{"compound": "MoLuO4Cl(010)", "space_group": "P-1", "system": "film thickness 11.9 Å", "method": "PBEsol", "ionization potential (IP) [eV]": 8.03}
{"compound": "TaCrP", "space_group": "P-62m", "method": "HSE06", "remark": "doubtful: it includes the strain energy of another functional's geometry", "formation energy [eV atom⁻¹]": -0.46}